At the PBEsol ΔSCF on r²SCAN+rVV10 geometries level, a Cl atom (bonded to Ge, and to Ti of the surface; one of 4 alike) of intact adsorbed GeCl4 on bare TiN (100) substrate (adsorbate coverage of 0.86 per nm²) (remark: not checked against measurements; partly dissociated, with a bond stretched by over 18%) shows a core-level Cl 2p3/2 binding-energy shift (relative to Cl bonded to Ge in gaseous GeCl4, after adding the adsorbate-free surface's work function) of -4.79 eV.

According to r²SCAN ΔSCF on r²SCAN+rVV10 geometries, a surface C atom (bonded to 3 H, and to C of the adsorbate; 2.5 Å above the adsorbate-free surface's top heavy atom) beside reacted C2H4 (turned into C3H7 (with CH3 from the slab, on Si)) on Si(111), with one CH3 on each top Si atom (coverage 0.87 per nm²) (remark: other products may be lower) has a core-level C 1s binding energy (from the vacuum level of the adsorbate-free surface, calibrated to one measured line) of 289.25 eV.

At the rev-vdW-DF2 level, the band of the rock of CH3 bonded to N (the 3rd highest in wavenumber of 4 such; one mode per cell) at the reacting site before the step O-H* + O-SiMe2(NMe2)* → (O)2SiMe2* + HNMe2 (earlier: SiMe2(NMe2)2 binds at O-H and loses NMe2 as HNMe2) on OH-terminated amorphous InGaZnO4 (6.9 OH nm⁻²) (cell area 1.2 nm²) (remark: such values missed their lab check in r2SCAN+rVV10; one small patch, and a learned potential made the glass) shows a harmonic wavenumber of 1083 cm-1.

At the HSE06-D3(BJ)//r²SCAN+rVV10 level, the ligand transfer F* + MoO2Cl2 → Cl* + MoO2FCl, which hands Cl to a top Li atom (originally bonded to 5 F) on LiF (100) (1.18 nm² surface cell) (remark: not checked against measurements) shows an adsorption energy before reaction (negative if bound) of -0.89 eV and a reaction energy (from the separated reactants to the separated products) of 0.22 eV.

According to r2SCAN meta-GGA, an O atom (bonded to 3 Ga; 2.98 Å from the defect) at an O vacancy (charge 0; the missing O was bonded to 3 Ga; nearest metals Ga at 1.4 Å, Ga at 1.7 Å, Ga at 2.3 Å, Ga at 3.0 Å and Ga at 3.6 Å) in amorphous Ga2O3 (remark: not checked against measurements; a learned potential made the glass; with the core hole its sign may differ) has an initial-state O 1s binding-energy shift (relative to its element's mean in the defect-free film) of -0.03 eV and an initial-state O 1s binding-energy shift (relative to the same atom without the defect) of -0.39 eV.

At the r²SCAN-D4//ωB97X-D3(BJ) level, the gas-phase dissociation Zr(OMe)4(PH3) → Zr(OMe)4 + PH3 (remark: not checked against measurements) shows a bond dissociation energy at 0 K of 0.11 eV.

At the LAK on r²SCAN+rVV10 geometries level, 2H-phase MoSe2 (P63/mmc) with 2.08% Cl-for-Se substitution (dopant concentration 6.7×10²⁰ cm⁻³) (bulk layered, fixed cell of the undoped crystal (r2SCAN+rVV10), periodic neutral dopants, 3m site, SOC excluded) (remark: not checked against measurements; another form is close in energy, and other methods may prefer it; its carriers are neither clearly free nor bound; the conduction band edge is ill-defined) shows a shift on doping of the lowest level into which the conduction band edge splits (majority spin) of -0.216 eV, a spectral weight of the lowest level into which the conduction band edge splits (majority spin) of 24 %, a shift on doping of the second-lowest level into which the conduction band edge splits (majority spin) of -0.052 eV, a spectral weight of the second-lowest level into which the conduction band edge splits (majority spin) of 17 %, a shift on doping of the third-lowest level into which the conduction band edge splits (majority spin) of -0.006 eV and a spectral weight of the third-lowest level into which the conduction band edge splits (majority spin) of 46 %.

According to rev-vdW-DF2//r²SCAN+rVV10, the etch step (*C)2(*CH)CH + HF(g) → (*C)2CHF + *CH2 (HF breaking the C-C dimer bond) on diamond(100)-(2×1), with one H on each dimer atom (1.01 nm² surface cell) (remark: r2SCAN+rVV10 missed its lab check on barriers) has an activation barrier (from the adsorbed state) of 2.56 eV, a transition-state energy (relative to the separated reactants) of 2.43 eV and a reverse barrier of 0.91 eV.

According to optB86b-vdW on r²SCAN geometries, a neutral missing Mo atom in Mo3Si in No. 223 (Δμ_i ≤ 0 and vacancy E_f ≥ 0 as the only bounds on the rich limits, no limits from other compounds) (remark: not checked against measurements) has a formation energy (Mo-rich) of 2.16 eV and a formation energy (Si-rich) of 1.75 eV.

At the r²SCAN+rVV10//rev-vdW-DF2 level, *SiH3N(CH3)2 decomposition to *N(CH3)2 + *SiH3 over the Si-terminated (10-12) facet of TaSi2 already covered by 15.7 F adatoms per nm² (surface cell area 1.53 nm²) (remark: the same calculation in rev-vdW-DF2 missed its lab check on clean surfaces' barriers; the surface itself rearranges; the layer rearranges into a lower form than its reference; it may split as it lands; the layer has a lower arrangement that the search missed; the barrier may be too high, as the path starts above the reactants' lowest state; counts from the reactant's rearranged layer; the top may be too high, as its layer is in a higher form than the reactant's; the search may have missed a lower arrangement of the layer; may include a further rebuilding of the surface; only an estimate, as no saddle converged) shows an activation barrier from the adsorbed reactant of 1.97 eV.

At the r²SCAN+rVV10//rev-vdW-DF2 level, the surface reaction cyclo[CCHCH(O)CHCH](ads) → cyclo[CCHCHCHCH](ads) + O(ads) on Pt(111) (remark: the same calculation in rev-vdW-DF2 missed its lab check) shows an activation barrier from the adsorbed reactant of 1.13 eV.

According to transition-state theory on PBEsol with r²SCAN+rVV10's prefactor, an individual Pb atom on the (111) surface of Ir (remark: the same calculation in r2SCAN+rVV10 missed its lab check on barriers) has a rate per path of hopping in the easiest direction (25 °C) of 3.1e+10 s⁻¹.

According to r²SCAN+rVV10, the reaction Y-O-H* + Zr(NMe2)4 → Y-O-Zr(NMe2)3* + HNMe2 (next cycle's ligand exchange; following O-H* + YCp3 → O-Y(C5H5)2* + CpH and then O-Y(C5H5)2* + H2O → O-Y(C5H5)(OH)* + CpH and then O-Y(C5H5)(OH)* + H2O → O-Y(OH)2* + CpH; the grafted Y is bonded to three O and one OH of the surface) on α-cristobalite SiO2(101) at a hydroxyl coverage of 4.9 nm⁻² (one OH per silanol Si) (1.63 nm² supercell) (remark: this method missed its lab check on barriers; a barrierless path may exist; a lower path may exist; a surface group had already gained or lost an atom, unlike in the equation; the starting fragment isn't quite the equation's) has an activation barrier (from the adsorbed state) of 0.48 eV, a transition-state energy (relative to the separated reactants) of -1.56 eV, a reverse barrier (from the adsorbed products) of 0.89 eV and an overall barrier (largest rise from any state to a later one, desorption included) of 0.98 eV.

At the r2SCAN meta-GGA level, vacancy-mediated migration of Pd in W2C in No. 162 (on the W sublattice, in a pair with one W vacancy) shows a Bader charge of Pd (in the lowest state) of -0.16 e, a magnetic moment of Pd (in the lowest state) of 0 μB, a relaxation volume (in the lowest state) of -3.6 Å³, a shortest Pd-C distance (in the lowest state) of 2.16 Å and a shortest Pd-W distance (in the lowest state) of 2.81 Å.

At the r2SCAN meta-GGA level, W replacing Sc at the coincidence interface between Al3Sc(111) and Ru(0001) (solute coverage 1 atom per 0.87 nm², 3:13 coincidence cell, 16.1° rotation, Ru strained 2.7% and 2.7%) (remark: not checked against measurements; an idealized interface, with no sites tried inside the Ru; the conductor would break within itself first) shows a free-surface segregation energy from a substitutional site in bulk Al3Sc (negative if bound) (solute on the Al3Sc fracture surface) of -1.15 eV.

According to HSE06 hybrid DFT, a N substitutional on As adjacent to a Sn substitutional on Ga in GaAs (ground-state configuration in each charge state) has a lowest principal value of the elastic dipole (positive if it expands the crystal) (charge 0) of -9.0 eV, a middle principal value of the elastic dipole (positive if it expands the crystal) (charge 0) of -9.0 eV and a highest principal value of the elastic dipole (positive if it expands the crystal) (charge 0) of -1.8 eV.

According to RPBE, a silicon dangling bond back-bonded to three oxygen atoms near the interface of SiO2 with Si0.75Ge0.25(110) coherently strained to Si (4.3 Å into the amorphous SiO2 from interface 2, total charge 0, reaction: Si-H + NH3 → Si-NH2 + H2) (remark: one path at one site in one model; an end point may not be fully relaxed; may include a change elsewhere in the stack; the path dips below its end; not checked against measurements) has an energy of the final state relative to the neutral passivated site alone and NH3 in the gas of 0.92 eV.

According to r²SCAN+rVV10, interstitial Al in CdTe (remark: the spin is unsure; a lower state may be missing; the guest may have taken a host atom's site) has a unpaired electrons (charge +2) of 1, a unpaired electrons (charge +1) of 0.0 and a local moment on the Al atom (charge +2, in its PAW sphere) of 0.01 μB.

According to r²SCAN with semicore states, a Ga atom (bonded to 4 O at 1.81 to 1.86 Å) in a-In–Ga–Zn–O with cation ratio In:Ga:Zn = 1:1:2 (pristine, quenched model 8) (remark: such values missed their lab check; a learned potential made the glass) has a quadrupole coupling C_Q of ⁷¹Ga of 11.1 MHz.

At the HSE06 hybrid DFT level, the O-decorated V_N near the interface between Si3N4 and the polar GaN surfaces (1.5 Å inside the a-Si3N4 layer, measured from interface 1 with the Ga-face (0001) of GaN) (remark: one site in one model; the defect moves or rebonds away from this site) shows a net spin moment (charge state +1) of 0.00 μB, a length of the O atom's shortest bond, to Si (charge state +1) of 1.587 Å and an intrinsic atomic orbital (IAO) charge of the O atom (charge state +1) of -0.86 e.

According to PBEsol with a finer k-mesh on r²SCAN+rVV10 geometries, a wurtzite Al0.67Sc0.33N(0001) capacitor with short-circuited Au(001) electrodes (t_FE = 8 cation layers, ordered alloy (minority-cation zigzag chains), Au (fcc) strained to the FE, abrupt interfaces, single domain) (remark: the same calculation in HSE06 missed its lab check) has an electron barrier (interface that the polarization points away from) of 1.73 eV, an electron barrier (interface that the polarization points toward) of 1.19 eV, a hole barrier (interface that the polarization points away from) of 0.87 eV and a hole barrier (interface that the polarization points toward) of 1.42 eV.

At the DD-RSH-CAM level, a C substitutional on Al in AlGaSb2 in No. 115 (alloy with an ordered atomic arrangement) shows a distance from the C atom to its nearest neighbour, Sb (charge -1) of 2.34 Å and a displacement of the C atom from the lattice site (charge -1) of 0.02 Å.

According to DD-r²SCAN, Al on Si's site next to C on N's site in beta-Si3N4 in P63/m (in its lowest form at each charge) (remark: the pair may not be bound; its two charges lie on unlike sites or axes; not checked against measurements) has a transition level above valence band (0/-1) of 2.27 eV, a pressure coefficient of the transition level's height above the valence band (0/-1) of 19 meV/GPa and a pressure coefficient of the transition level's depth below the conduction band (0/-1) of -5 meV/GPa.

According to r2SCAN meta-GGA, an O atom (bonded to 4 In; 3.12 Å from the defect) at an O vacancy holding one H (charge +1; as H on metal; the missing O was bonded to 3 In and 1 Zn; nearest metals Zn at 2.0 Å, In at 2.1 Å, In at 2.2 Å, In at 2.8 Å and In at 3.5 Å) in amorphous In-Zn oxide (In:Zn = 2:1) (remark: not checked against measurements; a learned potential made the glass; without the cell's charged background, about 0.2 eV higher per unit of positive charge; with the core hole its sign may differ) has an initial-state O 1s binding-energy shift (relative to its element's mean in the defect-free film) of 0.26 eV and an initial-state O 1s binding-energy shift (relative to the same atom without the defect) of -0.04 eV.

According to HSE06 on r²SCAN+rVV10 geometries, the P21/c monoclinic phase of HfO2 with Er dopants at 6.25% of cation sites and charge-neutralizing O vacancies at 1.56% of sites (coherent with the (111) plane of the polar phase at +2% biaxial strain, in its own most stable orientation, one SQS supercell (Hf30Er2O63)) (remark: not checked against measurements; 4f levels left out) has a highest filled level relative to the polar Pca21 film's (aligned at the anions) of -0.16 eV and a lowest empty level relative to the polar Pca21 film's (aligned at the anions) of 0.11 eV.

According to r2SCAN meta-GGA, interstitial H near the interface of pseudomorphic Si on Si0.75Ge0.25(001) (interface 1, 6.8 Å deep in Si, 2 bonded Si neighbours when charged +1, 1 when charged -1) (remark: one site in one model; its depth differs with its charge; the same calculation in HSE06 missed its lab check) has a transition level above valence band of Si0.75Ge0.25 (+1/-1) of 0.37 eV.

According to r²SCAN+rVV10, a silicon dangling bond back-bonded to three oxygen atoms near the interface of SiO2 with Si0.5Ge0.5(001) coherently strained to Si (3.6 Å into the amorphous SiO2 from interface 2, total charge 0, reaction: Si-H + HF → Si-F + H2) (remark: one path at one site in one model; not checked against measurements) has an energy of the transition state relative to the neutral passivated site alone and HF in the gas of 1.00 eV, an energy of the final state relative to the neutral passivated site alone and HF in the gas of -1.61 eV and a reaction energy from separated reactants to separated products of -1.52 eV.

At the RPBE on r²SCAN geometries level, vacancy-mediated migration of Li in TiSi in No. 62 (on the Si site, paired with a V_Si, axes b < c < a) (remark: the same calculation in r2SCAN missed its lab check) shows an activation energy of diffusion at a fixed vacancy concentration of 2.36 eV.

According to rev-vdW-DF2//r²SCAN+rVV10, a rearranged form of fluorinated wurtzite ZnO(10-10), with F, after replacing 4.5 O per nm² by 2 F each (1.34 nm² cell) (remark: a rebuilt layer, which a real surface needn't reach) has a shift of the vacuum level from the unmodified surface (against the potential deep in the slab) of -0.02 eV.

At the HSE06 ΔSCF on r²SCAN geometries level, a Zn atom (with a share of the trapped electrons; neighbours O at 2.01, 2.16 and 2.20 Å; nearest metal Zn at 2.39 Å; 2.74 Å from the defect) at interstitial H (charge -1; as a hydroxyl; nearest metals Zn at 2.3 Å, Zn at 2.5 Å, Ga at 2.6 Å, Ga at 2.6 Å and Zn at 2.7 Å) in a-In–Ga–Zn–O with cation ratio In:Ga:Zn = 1:3:6 (remark: not checked against measurements; a learned potential made the glass; it may ionize in a larger cell; metals trap two of the electrons, and in HSE06 such forms are almost never as stable as charge +1; without the cell's charged background, about 0.2 eV higher per unit of positive charge) shows a core-level Zn 2p binding-energy shift (relative to its element's mean in the defect-free film) of -0.23 eV.

At the r²SCAN+rVV10 on r²SCAN geometries level, (0001) cleavage of Cd in No. 194 (cleaved between atomic layers spaced 2.90 Å apart) (remark: not checked against measurements) shows a relaxed work of separation (both faces together, in the 1×1 cell) of 0.929 J/m², a rigid work of separation (both faces together, unrelaxed) of 0.935 J/m² and a peak traction (in rigid separation, estimated at r2SCAN's peak opening) of 4.30 GPa.

At the r²SCAN with a full core hole level, an O atom (neighbours Zn at 1.93 Å (which has 4 O), Zn at 1.97 Å (4 O), Zn at 1.98 Å (4 O), In at 2.40 Å (5 O); 3.06 Å from the defect) at an O vacancy (charge 0; the missing O was bonded to 3 In and 1 Zn; nearest metals Zn at 1.7 Å, In at 2.0 Å, In at 2.2 Å, In at 2.8 Å and Zn at 3.0 Å) in amorphous In-Ga-Zn oxide (In:Ga:Zn = 5:1:3) (remark: such values missed their lab check; a learned potential made the glass; it may ionize in a larger cell) shows a shift of the onset of the O K-edge absorption (relative to the same atom without the defect) of -0.28 eV and a shift of the centroid of the O K-edge absorption (relative to the same atom without the defect) of -0.03 eV.